optB88-vdW predicts that Zr3Nb3Au2 [R32] (remark: doubtful: it includes the strain energy of another functional's geometry) has an energy of mixing from Nb3Au and Zr3Au in the Pm-3n structure of -27.75 meV/atom.